DFT results

M05-2X run on In1 S3 Sb1 (Cm) finished: calculated band gap = 3.12 eV
HSE06 hybrid DFT run on Au2 Cu1 Ta1, (110) thin film, ~8 Å thick, outermost Au replaced by Li finished: calculated band gap = 0.00 eV
DD-r2SCANH run on Cs1 F6 Ge1 K1 (C2) finished: calculated band gap = 12.42 eV
DFT-LDA run on (11-20)-oriented As1 La1 N1 Zn1 surface (P63mc), 4.0 Å slab finished: calculated band gap = 0.00 eV
HSE03 run on (100)-oriented Al1 Ga2 Ta1 surface (I4/mmm), 11.4 Å slab finished: calculated band gap = 0.00 eV
DSH run on Ba2 Hf3 O12 Pb2 Zr1 (P-4m2) finished: calculated band gap = 5.16 eV
N12 run on Mo1 Ru6, (001) thin film, slab thickness ca. 12 Å, Miller indices {210} in the underlying cubic lattice, Fe substitution at the outermost Ru positions finished: calculated band gap = 0.00 eV
r2SCAN meta-GGA run on (010)-oriented Lu1 Ni1 surface (Pnma), 6.0 Å slab finished: calculated band gap = 0.00 eV
DFT (PBEsol) run on La5P4As (Immm), (010) surface, 12.0 Å film finished: calculated band gap = 0.00 eV
HSE06 hybrid DFT run on (101)-oriented Nb1 Ru5 Si4 surface (P4/mmm), 8.6 Å slab finished: calculated band gap = 0.00 eV
HISS run on wurtzite CdO (P63mc), (10-10) surface, 12.6 Å film finished: calculated band gap = 1.94 eV; vs observed: bulk CdO (Fm-3m): optical gap 2.5 eV (direct)
r2SCAN meta-GGA run on Cs2HOCl, (010) film, about 9 Å thick (on the ordered crystal's own axes), with Rb for the outermost Cs finished: calculated band gap = 3.91 eV
DD-r2SCANH run on Na1 S1 (I4/mmm) finished: calculated band gap = 3.75 eV
PBE0-1/3 run on As1 O8 Sb1 Sr1 Zr1 (Cm) finished: calculated band gap = 6.46 eV
PBEsol+SOC run on Po1 Se3 (Im-3m) finished: calculated band gap = 0.00 eV
B3PW91 run on Si4TeS7 (P1) finished: calculated band gap = 3.47 eV